PET-MAD-S 1.6 (machine-learned potential) run on Ga2Al2B3As7 in I-4m2, -1.2% uniaxial strain along [100] finished: strain energy = 1.305 meV per atom, axial stress under uniaxial loading (tensile positive) = -1.905 GPa
CHGNet 0.3.0 (machine-learned potential) run on Bi2AsSb3Se4Te5, sheet, -1.2% uniaxial strain along a shortest lattice vector finished: strain energy = 0.660 meV per atom, 2D uniaxial stress σ (positive in tension) = -0.071 N/m
SevenNet-0 (machine-learned potential) run on ordered Cd0.6Zn0.4Se in R3m, (11-20) in-plane biaxial strain of +1.5% finished: strain energy = 2.903 meV per atom, mean in-plane stress σ∥ (positive = tensile) = 1.125 GPa
PET-OMat-S (machine-learned potential) run on Ba3ZrTi2O9 in P4mm, -1.2% axial strain in the [100] direction finished: strain energy = 1.143 meV per atom, axial stress under uniaxial loading (tensile positive) = -2.105 GPa
PET-OMAD-S (machine-learned potential) run on ordered Ge2.5Si0.5N4 in Pm, +0.75% axial strain in the [010] direction finished: strain energy = 0.759 meV per atom, axial stress under uniaxial loading (tensile positive) = 2.729 GPa
r2SCAN meta-GGA run on Mg2CdZn3O6 in Pmmm, (001) in-plane biaxial strain of +1.6% finished: strain energy = 5.317 meV per atom, mean in-plane stress σ∥ (positive = tensile) = 5.166 GPa
PET-OMat-S (machine-learned potential) run on Nb2CN in R-3m, (10-10) in-plane biaxial strain of +1.5% finished: strain energy = 8.031 meV per atom, mean in-plane stress σ∥ (positive = tensile) = 7.358 GPa
SevenNet-l3i5 (machine-learned potential) run on MgZn2O3 in Imm2, (001) in-plane biaxial strain of +1% finished: strain energy = 0.716 meV per atom, mean in-plane stress σ∥ (positive = tensile) = 0.919 GPa
DFT (PBEsol) run on AgInAsCl in P3m1, +1% biaxial strain in the (0001) plane finished: strain energy = 1.364 meV per atom, mean in-plane stress σ∥ (positive = tensile) = 0.793 GPa
DFT (PBEsol) run on ordered NbAs0.75P0.25 in C2, (010) plane strained biaxially by +1.6%, remaining dimensions unchanged finished: strain energy = 11.54 meV per atom, mean in-plane stress σ∥ (positive = tensile) = 6.900 GPa
CHGNet 0.3.0 (machine-learned potential) run on vacancy-ordered double perovskite Cs2SnCl6, (001) in-plane biaxial strain of -3% finished: strain energy = 2.204 meV per atom, mean in-plane stress σ∥ (positive = tensile) = -0.382 GPa
DFT (PBEsol) run on Sc2O3 in R3m, +1% axial strain in the [1-100] direction finished: strain energy = 0.491 meV per atom, axial stress under uniaxial loading (tensile positive) = 1.342 GPa
DFT-LDA run on Pb2TiSnO6 in P4mm, +1% axial strain in the [110] direction (remark: doubtful: it relaxed to a cell whose proportions differ from the given one's by over 8%) finished: strain energy = 0.520 meV per atom, axial stress under uniaxial loading (tensile positive) = 1.481 GPa
rigid-ion Morse (force field) run on MgZn3O4 in P3m1, -2.4% biaxial strain in the (11-20) plane finished: strain energy = 5.206 meV per atom, mean in-plane stress σ∥ (positive = tensile) = -2.673 GPa
PET-MAD-S 1.6 (machine-learned potential) run on ordered Mg0.5Zn0.5O in P3m1, (0001) in-plane biaxial strain of +2% finished: strain energy = 5.308 meV per atom, mean in-plane stress σ∥ (positive = tensile) = 3.366 GPa
r2SCAN+D3(BJ) run on Au2AgSn in Amm2, +4.5% axial strain in the [001] direction (remark: doubtful) finished: strain energy = 2.430 meV per atom
PET-OMAD-S (machine-learned potential) run on PbCdSSe in R3m, (11-20) in-plane biaxial strain of +1% finished: strain energy = 1.325 meV per atom, mean in-plane stress σ∥ (positive = tensile) = 0.863 GPa
PET-OMAD-S (machine-learned potential) run on ordered Ga0.5Al0.5Sb in Cm, +0.8% axial strain in the [001] direction finished: strain energy = 0.348 meV per atom, axial stress under uniaxial loading (tensile positive) = 0.489 GPa
PBE+D3 run on MgCdZnO3 in Cm, +1.5% shear strain between [010] and [001] finished: strain energy = 0.336 meV per atom, shear stress component = 0.761 GPa
DFT (PBE) run on Cs2SeBr6 in Fm-3m, (001) in-plane biaxial strain of +0.5% finished: strain energy = 0.118 meV per atom, mean in-plane stress σ∥ (positive = tensile) = 0.105 GPa
DFT (PBE) run on ordered Sn0.25Si0.75O2 in Immm, (010) in-plane biaxial strain of +3% finished: strain energy = 28.31 meV per atom, mean in-plane stress σ∥ (positive = tensile) = 15.57 GPa
vdW-DF run on Sn3PtS8 in R-3m, +1.6% biaxial strain in the (0001) plane finished: strain energy = 3.072 meV per atom, mean in-plane stress σ∥ (positive = tensile) = 1.188 GPa
r2SCAN meta-GGA run on monoclinic NaOH, (001) plane strained biaxially by +2%, remaining dimensions unchanged finished: strain energy = 2.833 meV per atom, mean in-plane stress σ∥ (positive = tensile) = 2.062 GPa
MACE-MPA-0 (machine-learned potential) run on Li2MnSiO4 in Fmm2, (100) plane strained biaxially by +1%, remaining dimensions unchanged finished: strain energy = 1.277 meV per atom, mean in-plane stress σ∥ (positive = tensile) = 1.855 GPa